Calculated properties

trigonal tin zirconium sulfide SnZrS₄ (P3̄m1)
functional: HSEsol
theoretical band gap Eg: 1.47 eV

cubic Ni (Fm3̄m)
functional: DFT (PBE)
C44: 133.1 GPa
maximum site-projected spin moment: 0.714 μ_B
lab value: C44 = 118 GPa (fcc, single crystal), ordered moment = 0.6 μB (fcc, for Ni, 0 K, neutron diffraction)